CaPb2AsBi in P3m1 by PBEsol → volume 31.5 Å³/atom
HfTaN in Pm, Pm order with 50% unlike pairs by r2SCAN → volume 14.1 Å³/atom
beta-HScO2 by B3LYP → calculated smallest direct gap 6.597 eV
MoZrK2O6 in P4/mmm by r2SCAN → lattice constant a 4.040 Å, lattice constant c 8.145 Å, density 4.514 g/cm³, mean distance to the nearest neighbour 2.136 Å